Simulation summary

DFT-PBEsol run on BaPbS2 (R-3m), -2% uniaxial strain along [11-20] finished: strain-induced change in total energy = 2.005 meV per atom, stress along the uniaxial loading direction (positive for tension) = -1.084 GPa
DFT-PBEsol run on wurtzite GaP (P63mc) finished: lowest q = 0 optical phonon frequency ν_opt (minus sign if imaginary) = 74.40 cm-1
DFT (LDA) run on MgGeSn2O6 (R3) finished: atomic volume = 11.9 Å³ per atom
DFT-PBE run on L12 Ni3Mn finished: density of states N(E) averaged over approximately EF ± 0.2 eV = 0.991 states/eV per atom, electron spin polarization in an energy window around EF = 3.82 %, VRH shear modulus G = 93.86 GPa, VRH Young's modulus = 238.9 GPa, C11 = 248.9 GPa, C12 = 138.2 GPa